| formula | space group | system | method | remark | result |
|---|---|---|---|---|---|
| Fe₂Co | P6̄m2, No. 187 | Ni_Co center, 25% Ni-doped | DFT-PBEsol | doubtful: the cells may be in different spin or electronic states, so their differences needn't come from the stated change | lattice constant a 2.434 Å; lattice constant c 11.72 Å; mean distance from the doped site to its 12 nearest neighbours 2.451 Å; change in volume per atom 1.936 % |
| β1-K₂UF₆ | - | Ca_K center, 25% Ca-doped | PBEsol+SOC | doubtful: the moment doesn't fit the electron count, so bands are partly filled on this k-mesh | net spin moment of the cell 4.188 μB; largest spin moment on one atom 2.031 μB; largest orbital moment on one atom, in size 3.877 μB |
| Ge₄SSe₂Te | Pm, No. 6 | two-dimensional structure, 3 layers thick | r2SCAN+rVV10 | - | cleavage energy 0.49 J/m2 |
| Ni₅Sb₂ | P1̄, No. 2 | Mn_Ni center (site 3 of 4), substitution level 1/20 | hybrid DFT (HSE06) | - | density of states within about 0.4 eV of the Fermi level 0.362 states/eV per atom; spin polarisation near the Fermi level -7.99 %; net spin moment of the cell 9.451 μB; largest spin moment on one atom 4.093 μB |
| Y₂Sc₅InN₈ | R3m, No. 160 | Va_N× center (site 6 of 8), supercell size: 48 atoms, reference: pure elements | r2SCAN+rVV10 | doubtful: it includes the strain energy of another functional's geometry | formation energy 2.43 eV |
| full-Heusler Sr₂AuBi (110) | - | film thickness 5.6 Å | hybrid DFT (HSE06) | - | mean distance to the nearest neighbour 3.246 Å; distance between the film's outermost nuclei 2.966 Å; shortest distance between two atoms 3.179 Å |
| Mg2VI6 | P-31m | sheet, 2 layers | DFT (r2SCAN) | - | magnetic moment 0.33 μB/atom |
| NbVO5 | Pnma | Zr substituting for V, 1 in 4 | DFT-PBEsol | - | substitution energy 0.62 eV |